{"formula": "monoclinic ordered W0.5Mo0.5O3", "sg": "Pm", "case": "two-dimensional (2D) nanosheet, 2 layers", "xc": "PBE0@PBE", "remark": "doubtful", "ionization potential [eV]": 9.16}
{"formula": "In2NP", "sg": "P3m1", "case": "(11-20) surface, 3.8 Å film", "xc": "DFT-LDA", "ionization potential [eV]": 5.60}
{"formula": "zinc-blende AlP(1 1 0)", "case": "13.5 Å film", "xc": "HSE06 hybrid DFT", "ionization potential [eV]": 6.18}
{"formula": "CdGeP2 chalcopyrite(1 1 0)", "case": "10.1 Å film", "xc": "DFT (PBEsol)", "ionization potential [eV]": 5.40}
{"formula": "trigonal LiGaS2(10-10)", "sg": "P-3m1", "case": "18.3 Å film", "xc": "DFT (PBEsol)", "ionization potential [eV]": 6.31}
{"formula": "Hg4S2SeTe", "sg": "Cm", "case": "(010) surface, 8.6 Å film", "xc": "DFT (PBEsol)", "ionization potential [eV]": 5.29}
{"formula": "marcasite LiO2(0 0 1)", "sg": "Pnnm", "case": "5.3 Å film", "xc": "DFT (PBE)", "ionization potential [eV]": 4.64}
{"formula": "trigonal WSSe", "sg": "P-3m1", "case": "two-dimensional (2D) nanosheet, 1 layer", "xc": "DFT-LDA", "remark": "doubtful", "ionization potential [eV]": 6.05}
{"formula": "tetragonal ZrO2(1 0 0)", "case": "10.8 Å film", "xc": "DFT (PBE)", "remark": "doubtful: the cells may differ in a second way, such as a distortion that only some of them made, so their differences needn't come from the stated change", "ionization potential [eV]": 5.97}
{"formula": "cassiterite (SnO2)", "case": "(0 0 1)-oriented surface, 4.8 Å film", "xc": "HSE06@PBE", "ionization potential [eV]": 7.61, "expt.": "SnO2 (P42/mnm): ionisation energy 8.6 eV"}
{"formula": "hexagonal CdTe(10-10)", "case": "7.9 Å film", "xc": "DFT (PBEsol)", "ionization potential [eV]": 5.29, "expt.": "CdTe (F-43m): ionisation energy 5.8 eV"}
{"formula": "4H-SiC(10-10)", "sg": "P63mc", "case": "10.7 Å film, hydrogen-capped", "xc": "DFT-LDA", "ionization potential [eV]": 5.15}
{"formula": "GeTe", "case": "thin film exposing the (100) face, about 12 Å thick", "xc": "DFT-LDA", "ionization potential [eV]": 4.39}
{"formula": "wurtzite Si0.5Ge0.5(11-20)", "sg": "P63mc", "case": "11.9 Å film, hydrogen-capped", "xc": "DFT (PBEsol)", "ionization potential [eV]": 4.48}
{"formula": "K2NaAlF6", "sg": "Fm-3m", "case": "(110) surface, 11.5 Å film", "xc": "r2SCAN+D3(BJ)-ATM", "ionization potential [eV]": 7.88}
{"formula": "pilsenite (Bi4Te3)", "case": "(11-20)-oriented surface, 8.9 Å film", "xc": "HSEsol", "ionization potential [eV]": 4.37}
{"formula": "orthorhombic InAl2P3(0 1 0)", "sg": "Imm2", "case": "11.9 Å film", "xc": "PBE+D3(BJ)", "ionization potential [eV]": 5.61}
{"formula": "Sc6Se3Te4S2", "case": "two-dimensional (2D) nanosheet", "xc": "DFT (PBE)", "remark": "doubtful", "ionization potential [eV]": 5.76}
{"formula": "In6SbAs2P3", "sg": "P31m", "case": "(10-10) surface, 19.5 Å film", "xc": "revPBE+D3(BJ)", "ionization potential [eV]": 4.61}
{"formula": "orthorhombic PbZrS3(0 1 0)", "sg": "Pnma", "case": "5.6 Å film", "xc": "DFT-LDA", "ionization potential [eV]": 5.66}
{"formula": "ordered InSe0.5S0.5", "case": "two-dimensional (2D) nanosheet", "xc": "PBE+D3", "remark": "doubtful", "ionization potential [eV]": 6.21}
{"formula": "ZnHgTe2", "sg": "R3m", "case": "(11-20) surface, 11.3 Å film", "xc": "HSE06 hybrid DFT", "ionization potential [eV]": 5.53}
{"formula": "chalcopyrite-type ZnGeP2(1 1 0)", "case": "7.8 Å film", "xc": "PBE+D3", "ionization potential [eV]": 5.30}
{"formula": "MoAsBr", "case": "two-dimensional (2D) nanosheet", "xc": "DFT-LDA", "remark": "doubtful", "ionization potential [eV]": 6.05}